First-principles data

CuInS₂(110)/K₂SiF₆(110) interface by r²SCAN+rVV10 → interfacial work of separation 0.311 J m⁻², d_min (film–substrate) 2.29 Å, interfacial dipole shift 0.464 eV
Y₃SbO₇ [Cmcm] by r2SCAN meta-GGA → shear modulus of elasticity 96 GPa, Young's modulus of elasticity 242 GPa
P63/mmc Zr(10-10) on I4/mmm CaO2(001) by r²SCAN+rVV10 → d_min (film–substrate) 1.92 Å, interfacial dipole shift -1.50 eV
film of NiAl(110) on ZnP₂(001) by r²SCAN+rVV10 with HSE06 band edges (remark: this method failed a lab check: a barrier's change between two metals on one substrate) → Schottky barrier Φ_n 0.983 eV, Schottky barrier Φ_p 1.14 eV
Li₂S(111)/ZrSiO₄(100) heterojunction by r²SCAN+rVV10 with HSE06 band edges → ΔE_v (Li₂S relative to ZrSiO₄) 2.60 eV, ΔE_c (Li₂S relative to ZrSiO₄) 0.434 eV
spinel ZnGa2O4 [Fd-3m] by an estimate of the branch point (r²SCAN) → charge neutrality level above the VBM 3.40 eV
R-3m RbDyO2(10-11) on I-42d AgInS2(110) by r²SCAN+rVV10 with HSE06 band edges (remark: 4f levels left out) → ΔE_v (RbDyO₂ relative to AgInS₂) -0.835 eV, ΔE_c (RbDyO₂ relative to AgInS₂) 2.75 eV
HfTe₃(001)/PtSi(101) interface by r²SCAN+rVV10 → interfacial work of separation 0.950 J m⁻², d_min (film–substrate) 2.66 Å, Φ(HfTe₃) − Φ(PtSi) -0.130 eV
BaCu₂O₂(100)/AlGaN₂(100) [wurtzite (11-20)] heterojunction by r²SCAN+rVV10 with HSE06 band edges → ΔE_v (BaCu₂O₂ relative to AlGaN₂) -0.0336 eV, ΔE_c (BaCu₂O₂ relative to AlGaN₂) -1.84 eV
Hf₃Bi on top of amorphous ZrO₂ by r2SCAN meta-GGA (remark: a learned potential made the glass) → vacuum work function of the separated metal slab 3.54 eV, ideal work of separation with unrelaxed surfaces 2.57 J m⁻²
TiC(100)/SiC₂N₄(100) interface by r²SCAN+rVV10 → d_min (film–substrate) 1.87 Å, interfacial dipole shift -2.28 eV
film of Nb(110) on CuGaS₂(103), coincidence cell 4 by r²SCAN+rVV10 with HSE06 band edges (remark: this method failed a lab check: a barrier's change between two metals on one substrate) → Schottky barrier Φ_n 1.21 eV, Schottky barrier Φ_p 0.975 eV
Ta₂Se(001)/Fe(110) interface by r²SCAN+rVV10 → interfacial work of separation 1.61 J m⁻², d_min (film–substrate) 2.40 Å, Φ(Ta₂Se) − Φ(Fe) -1.21 eV
Ag₂F(101̄0)/Tb₂O₂Te(103) interface by r²SCAN+rVV10 (remark: this method failed a lab check: work of separation) → interfacial work of separation 1.47 J m⁻²
P63/mmc WS2(0001) on Pbcm PbO(100) by r²SCAN+rVV10 → interfacial work of separation 0.344 J m⁻², d_min (film–substrate) 3.57 Å, interfacial dipole shift 0.227 eV
Si₃Ge(110) [diamond structure (100)]/ZnO(112̄0) interface by r²SCAN+rVV10 → interfacial work of separation 2.71 J m⁻², d_min (film–substrate) 1.63 Å, interfacial dipole shift -0.0356 eV